{"formula": "trigonal Rh2Ga2Ge", "sg": "P-3m1", "xc": "r²SCAN", "volume [Å^3/atom]": 15.5}